DFT results

When 6H-RbMgF3 is calculated with DFT-HSE06, the computed minimum direct energy gap is 9.30 eV and the computed E_gap with SO coupling is 9.30 eV.
When tetragonal Ga4 Mg1 Sr2 Zn3 (P-4m2, no. 115) is calculated with DFT-r2SCAN, the imaginary part of the interband dielectric function at 3 eV is 13 and the imaginary part of the interband dielectric function at 5 eV is 4.5.
We ran DFT-r2SCAN on NaAuSn (Pnma) and found that its DOS at E_F is 0.23 per eV per atom.
We ran r²SCAN with spin–orbit coupling on cubic Co2 N1 Nb4 (Fd-3m, no. 227) and found that its spin magnetisation is 0.36 T.
When monoclinic C13H9N3O5 (P21, no. 4) is calculated with r²SCAN+rVV10, the mean atomic volume is 9.5 A^3/atom.
We ran DFT-r2SCAN on tetragonal Fe1 Mo1 Pt6 (P4/mmm, no. 123) and found that its size of the spin moment per molybdenum atom with spin-orbit interaction included is 0.45 μ_B and its size of the spin moment per iron atom with spin-orbit interaction included is 3.51 μ_B.
When monoclinic Br3 Sm1 Y1 (C2/m, no. 12) is calculated with r²SCAN+rVV10 (remark: 4f levels left out), the E_hull is 0.0 meV per atom and the crystal density is 5.26 g/cm3.
When rhombohedral Ga1 Ir2 Sc4 (R-3m, no. 166) is calculated with DFT-r2SCAN, the mean atomic volume is 19.1 A^3/atom.
When orthorhombic Ag4 Si2 Sr1 (Cmmm, no. 65) is calculated with DFT-r2SCAN, the formation energy from the elements is -0.19 eV atom⁻¹.
When monoclinic Co1 Te1 Ti3 (P21/m, no. 11) is calculated with DFT-r2SCAN, the ⟨V_Bader⟩(Ti) is 12.4 Å3, the ⟨V_Bader⟩(Co) is 17.5 Å3 and the ⟨V_Bader⟩(Te) is 31.0 Å3.
When monoclinic O3 Sn1 Ta1 (C2, no. 5) is calculated with DFT-r2SCAN, the ⟨V_Bader⟩(Sn) is 28.6 Å3, the ⟨V_Bader⟩(Ta) is 9.1 Å3 and the ⟨V_Bader⟩(O) is 15.2 Å3.
We ran r²SCAN+rVV10 on Ti3VS8 (R-3m) and found that its average Ti Bader charge is 1.84 e, its average V Bader charge is 1.62 e and its average S Bader charge is -0.89 e.
We ran DFT-r2SCAN on hexagonal P12 Ru19 Sm5 (P-62m, no. 189) and found that its elastic stiffness constant C11 is 339 GPa, its elastic stiffness constant C12 is 186 GPa, its elastic stiffness constant C13 is 153 GPa, its elastic stiffness constant C33 is 317 GPa and its elastic stiffness constant C44 is 125 GPa.
We ran DFT-r2SCAN on tetragonal Cu1 Ge1 Ti1 (I4/mmm, no. 139) and found that its shear modulus is 82.4 GPa, its Young's modulus E is 208 GPa, its Poisson's ratio σ is 0.26, its crystal density is 7.05 g/cm3, its bulk modulus −V(∂P/∂V) is 146 GPa and its elastic anisotropy index Aᵁ is 0.44.
We ran DFT-r2SCAN on cubic Cr3 Si1 (Pm-3n, no. 223) and found that its K/G is 0.92, its longitudinal acoustic velocity is 7.35 km s⁻¹, its transverse elastic wave velocity v_t is 4.90 km s⁻¹, its Debye sound velocity v_D is 5.36 km s⁻¹, its characteristic Debye temperature Θ is 707 K and its minimum lattice contribution to the thermal conductivity is 1.9 W m⁻¹ K⁻¹. In the lab, Cr3 Si1 (Pm-3n) shows a Debye temperature of 439 K (film, from parallel-resistor fit to resistivity curve, Bloch-Grüneisen resistivity fit).
We ran DFT-r2SCAN on tetragonal Au1 Na2 (I4/mcm, no. 140) and found that its reflectivity (450 nm) is 64 %, its reflectivity (550 nm) is 77 %, its reflectivity (633 nm) is 82 % and its reflectivity (650 nm) is 82 %.